Calculated properties

reaction Al(dmap)(CH3)2* → Al(dmap)(CH3)* + CH3* on Cu(111), dmap: 1-dimethylamino-2-propoxide | rev-vdW-DF2 (remark: this method missed its lab check) | reaction barrier measured from the adsorbed reactant 0.52 eV | energy of the activated complex relative to the reactant in the gas phase -0.43 eV
second intermediate in the aqueous cleavage of the Ge-O bond of Ge(OH)3-OSiH3 (a cluster model of SiGe's oxide) by HF, 3 further explicit waters, etchant at 1 mol/L, associative path; at this point: adduct | ωB97M-V/SMD//B3LYP-D4 | Wiberg bond order between the central Ge and the leaving O 0.39 | charge of the central Ge in Knizia's intrinsic atomic orbital scheme 1.78 e | IAO charge on the leaving O -0.85 e | Wiberg bond index (WBI) for the new Ge-F bond 0.51
methylated amorphous SiO2 with 2.8 Si-CH3/nm² and 1.4 OH/nm² (model of SiOCH), (1-ethyl-1,4-cyclohexadiene)(ethylbenzene)ruthenium adsorbed on a full inhibitor layer of bis(dimethylamino)dimethylsilane (bound by SiMe2(NMe2)2 + H* → SiC4H12N* + C2H7N; 0.7 per nm²), A = 1.45 nm², P = 10 Pa | transition-state theory on rev-vdW-DF2//r2SCAN+rVV10 (remark: not checked against measurements; one patch of a glass that a learned potential made; the slab may have a lower form; with estimated vibrations) | log10(θ) at adsorption-desorption equilibrium for the intact molecule, 250 °C, reactions ignored -9.8
amorphous phase of In-Ga-Zn-O with 1:3:6 cation stoichiometry, O atom (bonded to 2 Ga and 1 Zn at 1.86 to 1.99 Å), melt-quench model no. 3, without defects | r2SCAN with semicore states (remark: such values missed their lab check; a learned potential made the glass) | oxygen-17 quadrupolar coupling C_Q 5.65 MHz
amorphous phase of In-Ga-Zn-O with 1:3:2 cation stoichiometry, O atom (neighbours Ga at 1.82 Å (which has 4 O), Ga at 1.86 Å (5 O), In at 2.25 Å (6 O)), non-defective cell, melt-quench realization 1, spectrum broadened by 1 eV, photon energies calibrated using the experimental ZnO peak | r2SCAN with half a core hole (remark: such values missed their lab check; a learned potential made the glass) | X-ray absorption onset E_onset at the O K edge (0.25 Mb criterion) 532.44 eV | O K-edge XAS centroid (528–548 eV) 538.83 eV | position of the 1st of 4 absorption peaks at the O K edge 535.8 eV | O K-edge absorption peak energy (2nd of 4 peaks) 537.8 eV | O K-edge absorption peak energy (3rd of 4 peaks) 540.5 eV | position of the 4th of 4 absorption peaks at the O K edge 544.7 eV
the aqueous cleavage of the Si-H bond of Si(BH3⁻)(SiH3)(OH)-H (a cluster model of silicon with boron) by OH⁻, 3 further explicit waters, etchant at 1 mol/L, associative path | LC-ωPBE-D3(BJ)/SMD//B3LYP-D4 (remark: this method missed its lab check; continuum solvation is poor at so high a charge) | Gibbs free energy barrier at 25 °C (largest rise from the reactants or any preceding minimum) 85.1 kJ/mol | log10 k (Eyring, per bond, k in s⁻¹, 25 °C, 1 M etchant) -2.1
SiO* dissociation to O* and Si* on the Al/Rh-terminated RhAl(110) surface | r2SCAN+rVV10//rev-vdW-DF2 (remark: the same calculation in rev-vdW-DF2 missed its lab check) | reaction barrier measured from the adsorbed reactant 0.75 eV | energy of the activated complex relative to the reactant in the gas phase -2.43 eV
Co(iPr-amd)2 adsorbed on Al/Co-terminated CoAl(110), iPr-amd: N,N'-diisopropylacetamidinate | RPBE//rev-vdW-DF2 (remark: the same calculation in rev-vdW-DF2 missed its lab check; the program warned about an electronic state; may be bound too weakly, as this method favours another spin) | ΔE_ads (negative for stable adsorption) 0.74 eV | formation energy (reference phases: Co(s), CH4(g), NH3(g), H2(g)) 19.18 eV
V–F bond scission on electron attachment to gas-phase VF giving V⁻ and neutral F | r2SCAN-D4//ωB97X-D3(BJ) (remark: not checked against measurements) | minimum energy thermochemically required for the reaction at 0 K 5.32 eV
monoclinic hafnium oxide (P21/c), H(i)–H(i) complex, total magnetic moment 1 μB for q = -1 and 0 μB for q = -2, metastable configuration at q = -2 | DFT (r2SCAN) (remark: one charge is never the lowest (negative U); the pair isn't bound at some charges; one vibration describes it poorly; the carrier changes its orbital on the way; such barriers missed their lab check, and real ones can be far lower) | Marcus barrier for electron capture in charge state -1 0.05 eV
polar orthorhombic HfO2 whose cation sites are 6.25% Al and 6.25% Y, with 3.12% of the O sites vacant to compensate, zero stress, single Hf28Al2Y2O62 SQS, homogeneous polarization switching via Pbcm, O ions crossing the cation planes | r2SCAN+rVV10 (remark: not checked against measurements; the polar phase is strongly distorted) | polarization switching barrier 164.1 meV per formula unit | reaction energy of polarization switching, E_final − E_initial, without dopant rearrangement 19.8 meV per formula unit | Psp (half the switching charge along c) 84.8 μC/cm2
the reaction SiH3SiHSiH3* → SiH3SiH* + SiH3* on Co/Si-terminated CoSi(100) | RPBE//rev-vdW-DF2 | reaction barrier measured from the adsorbed reactant 0.99 eV